According to r2SCAN meta-GGA, Cr7Ta6 [R-3m] has an ε2 at 0.5 eV excluding the intraband (Drude) term of 54, an ε2 at 0.75 eV excluding the intraband (Drude) term of 54, an ε2 at 1 eV excluding the intraband (Drude) term of 45, an ε2 at 1.25 eV excluding the intraband (Drude) term of 38, an ε2 at 1.5 eV excluding the intraband (Drude) term of 38 and an ε2 at 2 eV excluding the intraband (Drude) term of 41.

At the r2SCAN meta-GGA level, Zn4KAsP2 [R-3m] shows an electron effective mass in the ab plane of 0.23 m_e and an effective mass of electrons along the crystallographic c axis of 1.4 m_e.

At the r2SCAN+rVV10 shifted to the HSE06 gap level, Rb3La3NpSe8 [R-3m] shows a calculated absorption onset relative to the band gap of 0.11 eV, a direct absorption edge (α = 10 μm⁻¹) of 3.82 eV, a 589 nm absorption coefficient due to k-conserving transitions of 0.00 per μm and an ideal solar cell efficiency for a 0.5 μm thick absorber with direct absorption only of 7.5 %.

According to r2SCAN+rVV10, ZrPdTe2 [P3m1] has a calculated spin-orbit-corrected direct band-gap energy of 0.68 eV.

At the r2SCAN meta-GGA level, VCuZn2 [P4/mmm] shows an ε2 at 0.5 eV excluding the intraband (Drude) term of 31, an ε2 at 0.75 eV excluding the intraband (Drude) term of 14, an ε2 at 1 eV excluding the intraband (Drude) term of 15, an ε2 at 1.25 eV excluding the intraband (Drude) term of 20, an ε2 at 1.5 eV excluding the intraband (Drude) term of 27 and an ε2 at 2 eV excluding the intraband (Drude) term of 24.

At the r2SCAN meta-GGA level, Pd2Ir2La3Si4 [Immm] shows an ε2 at 3 eV excluding the intraband (Drude) term of 11 and an ε2 at 5 eV excluding the intraband (Drude) term of 8.3.

At the r2SCAN meta-GGA level, Ni2PdPt2 [C2/m] shows a formation energy from the elements of -0.1 eV per atom.

At the HSE06 hybrid DFT level, Pd2CaSr7O12 [R32] shows a calculated E_gap of 3.4 eV.

At the r2SCAN meta-GGA level, Mn2FrF6 [Fd-3m] shows a site-averaged Mn spin moment (incl. induced contributions) of 4.49 μB.

At the r2SCAN meta-GGA level, Mn6Ta5Hf [Cmmm] shows a lightness in the CIE L*a*b* color space of 81, a redness (a*) of 0.00, a CIELAB b* of -2 and a chroma C* of 2.

According to r2SCAN meta-GGA, TlCr5Se8 [C2/m] has a valence-band effective DOS at 300 K of 5.6e+19 cm⁻³, an energy separation to the next valence band of the same spin of 0.11 eV and an energy distance to the opposite-spin VBM of 0.31 eV.

According to r2SCAN with spin–orbit coupling, MgSnAs2O8 [C2/m] has a valence-band spin splitting of 0.00 meV, a linear spin-splitting coefficient for holes of 0.00 eV Å, a conduction-band spin splitting of 0.00 meV and a spin-splitting coefficient α for conduction electrons of 0.00 eV Å.